{"compound": "gas-phase dissociative electron attachment e⁻ + SiH(OMe) → SiH + OCH3⁻", "method": "r2SCAN-D4//ωB97X-D3(BJ)", "remark": "not checked against measurements", "thermochemical threshold energy at 0 K [eV]": 3.01}
{"compound": "the gas-phase ion-pair formation e⁻ + Ta(CF3)Cl4 → Ta(CF3)Cl3⁺ (rearranged) + Cl⁻ + e⁻", "method": "r2SCAN-D4//ωB97X-D3(BJ)", "remark": "not checked against measurements", "thermochemical threshold energy at 0 K [eV]": 6.97}
{"compound": "gas-phase dissociative electron attachment e⁻ + Et2S → CH3CH2SCH2 + CH3⁻", "system": "parent molecule: diethyl sulfide", "method": "B2GP-PLYP-D3(BJ)//ωB97X-D3(BJ)", "remark": "not checked against measurements", "thermochemical threshold energy at 0 K [eV]": 3.40}
{"compound": "ion-pair production in the gas phase (e + MnCl(CO) → CO⁺ + MnCl⁻ + e)", "method": "B2GP-PLYP-D3(BJ)//ωB97X-D3(BJ)", "remark": "not checked against measurements; spin-contaminated", "thermochemical threshold energy at 0 K [eV]": 12.96}
{"compound": "gas-phase dissociative ionization e⁻ + InMe(CF3) → In(CF3)⁺ + CH3 + 2 e⁻", "method": "ωB97M-V//ωB97X-D3(BJ)", "remark": "not checked against measurements", "thermochemical threshold energy at 0 K [eV]": 9.08}
{"compound": "gas-phase dissociative electron capture by [BCl3(thf)] producing Cl⁻ and neutral [BCl2(thf)]", "system": "thf: tetrahydrofuran", "method": "B2GP-PLYP-D3(BJ)//ωB97X-D3(BJ)", "remark": "not checked against measurements", "thermochemical threshold energy at 0 K [eV]": 1.44}
{"compound": "gas-phase dissociative electron attachment e⁻ + AsMe2(NHMe) → AsMe2⁻ + NHMe", "method": "CCSD(T)//ωB97X-D3(BJ)", "remark": "not checked against measurements", "thermochemical threshold energy at 0 K [eV]": 2.01}
{"compound": "gas-phase dissociative electron attachment e⁻ + SiH3(SiMe3) → SiH3⁻ + SiMe3", "method": "r2SCAN-D4//ωB97X-D3(BJ)", "remark": "not checked against measurements", "thermochemical threshold energy at 0 K [eV]": 1.83}
{"compound": "the gas-phase dissociative electron attachment e⁻ + Si3H8 → SiH(SiH3)2 + H⁻", "method": "r2SCAN-D4//ωB97X-D3(BJ)", "remark": "not checked against measurements", "thermochemical threshold energy at 0 K [eV]": 2.80}
{"compound": "electron-attachment-induced cleavage of vapor-phase CH2I2 into neutral CH2I and the atomic iodine anion", "method": "CCSD(T)//ωB97X-D3(BJ)", "remark": "not checked against measurements", "thermochemical threshold energy at 0 K [eV]": -0.83}
{"compound": "gas-phase ion-pair formation e⁻ + AlH2(tBu) → AlH2⁻ + tBu⁺ + e⁻", "method": "B2GP-PLYP-D3(BJ)//ωB97X-D3(BJ)", "remark": "not checked against measurements", "thermochemical threshold energy at 0 K [eV]": 8.65}
{"compound": "gas-phase dissociative electron attachment e⁻ + Zn(OH)(Me-amd) → Zn(Me-amd)⁻ (rearranged) + OH", "system": "Me-amd: N,N'-dimethylacetamidinato", "method": "PBE0-D3(BJ)//ωB97X-D3(BJ)", "remark": "not checked against measurements", "thermochemical threshold energy at 0 K [eV]": 2.83}